First-principles data

| Formula | Space group | System | Theory | Remark | Result |
|---|---|---|---|---|---|
| surface reaction cyclo[C(CH(CH₃)₂)CH₂CH₂C(CH₃)CHCH](a) → cyclo[C(CH(CH₃)₂)CHCH₂C(CH₃)CHCH](a) + H(a) on the Ru(101̄5) facet | - | - | RPBE//rev-vdW-DF2 | not checked against measurements | surface reaction energy ΔE, each adsorbate in its own cell -0.41 eV |
| CCHCO(a) → CHC(a) + CO(a) on Ir(111) precovered with 4.8 × 10¹⁴ CH₃C/cm² | - | 1.03 nm² surface supercell | harmonic transition-state theory on RPBE//rev-vdW-DF2 | - | log₁₀ of the forward rate constant kf (s⁻¹) at 200 °C 5.1; log₁₀ of the forward rate constant kf (s⁻¹) at 300 °C 6.6; log₁₀ of the forward rate constant kf (s⁻¹) at 400 °C 7.7; lg(k_rev/s⁻¹) at 300 °C, site-normalised, unit coverages 3.7 |
| initially bare CoSi2(111), ending in a Si-Co-Si trilayer, after adsorbing 24.6 H per nm² | - | 1.10 nm² cell | r2SCAN+rVV10 | a rebuilt layer, which a real surface needn't reach | mean Bader charge (added H bonded to 1 Co and 1 Si) -0.44 e; mean H-Si bond length (added H bonded to 1 Co and 1 Si) 1.690 Å; mean H-Co bond length (added H bonded to 1 Co and 1 Si) 1.536 Å |
| aqueous equilibrium [GeCl4] + Cl⁻ + H2O ⇌ [GeCl5(H2O)]⁻ | - | - | ωB97M-V/SMD//B3LYP-D4 with no outer waters | this method missed its lab check; the method's mean absolute error on like measurements is 8.1 log units | log10 K_assoc at T = 25 °C 0.6; standard Gibbs free energy of reaction at 25 °C -3.5 kJ/mol |
| Sn_Zn near the a-Al₂O₃/a-InGaZn₄O₇ interface | - | within non-crystalline InGaZn₄O₇, 0.3 Å from interface no. 1 | HISS | one site in one model; one charge is only metastable; the glass itself may hold the carrier; the same calculation in HSE06 missed its lab check | thermodynamic charge-state transition energy (+2/+1) measured from the valence band top of amorphous InGaZn₄O₇ 3.49 eV |
| dried amorphous SiO₂ substrate with exposed, strained silicon sites and 1.4 × 10¹⁴ free OH groups per cm² | - | C atom (in C7H5CoO2; bonded to O and Co) of reacted CoCp(CO)2 (inserted into a surface Si-O bond), surface coverage 0.69 nm⁻² | r2SCAN ΔSCF on r2SCAN+rVV10 geometries | not checked against measurements; one small patch, and a learned potential made the glass; the surface is metastable, as it has a lower form; other products may be lower | initial-state part of the C 1s shift (relative to C bonded to O and Co in gaseous CoCp(CO)2) 1.32 eV |
| RuAl | Pm3̄m | oxygen interstitial (Oᵢ), CsCl-type structure, 108-site supercell | r2SCAN meta-GGA | - | net Bader charge of oxygen -1.42 e; shortest O-Al interatomic distance 1.81 angstrom; coordination number of O 6; relaxation volume ΔV_rel 7.8 Å³; algebraically smallest principal value of the double-force tensor 9.2 eV; intermediate eigenvalue of the elastic dipole tensor 9.2 eV |
| H/Si(100)-(2×1) with H-Si-Si-H dimers | - | etch step (*Si)2(*SiH)SiH + I(g) → (*Si)2(*SiH)Si• + HI(g) (I• taking H), 1.18 nm² supercell | r2SCAN+rVV10 | the saddle covers only part of the step | out-of-plane dipole change per cell at the transition state (relative to the surface before reaction, positive outwards) -0.25 e Å; TS Hirshfeld charge (reacting Si atom) 0.07 e; TS Hirshfeld charge (reacting H atom) -0.06 e; TS Hirshfeld charge (reacting I atom) -0.02 e |
| perovskite SrTiO3 with 4 Ca for Sr in 8 formula units | - | one quasi-random cell, (110) film at +2% biaxial strain, space group P1, pseudocubic axes a ≤ b | DFT-LDA | not checked against measurements; the perovskite cell's tilts and polarity may come from its cation order; for one orientation of the dopants | avg. ∠M–X–M (X = anion linking MX₆ octahedra) 160.2 degrees; greatest deviation of any interaxial angle from 90° 1.8 degrees |
| indium gallium oxide (amorphous, 2 In per 1 Ga) | - | O atom (bonded to 1 In and 3 Ga; 3.90 Å from the defect) at an O vacancy (charge 0; the missing O was bonded to 3 In and 1 Ga; nearest metals In at 1.7 Å, In at 2.0 Å, Ga at 2.2 Å, In at 2.7 Å and Ga at 3.3 Å) | r2SCAN meta-GGA | not checked against measurements; a learned potential made the glass; includes a lasting rearrangement of the glass; with the core hole its sign may differ | initial-state O 1s core-level shift (CLS) from the mean O binding energy in the defect-free film 0.88 eV; initial-state O 1s core-level binding energy shift relative to the same atom in the defect-free structure 0.41 eV |
| amorphous Ga-Zn oxide (Ga:Zn = 1:1) | - | O atom (bonded to 3 Ga; 2.76 Å from the defect) at an O vacancy holding one H (charge +1; as H on metal; the missing O was bonded to 2 Ga and 1 Zn; nearest metals Zn at 1.9 Å, Ga at 2.1 Å, Ga at 2.2 Å, Ga at 3.2 Å and Zn at 3.2 Å) | r2SCAN meta-GGA | such values missed their lab check; a learned potential made the glass | electric quadrupole coupling constant C_Q of the O-17 nucleus 6.29 MHz; EFG asymmetry parameter η 0.23 |
| gas-phase silylation CoCp(CO)2 + SiH4 → Co(SiH3)(CO)2 + CpH | - | - | PW6B95-D3(BJ)//ωB97X-D3(BJ) | not checked against measurements; a ground state's spin is unsure | reaction enthalpy ΔHr (298 K) 184.4 kJ/mol |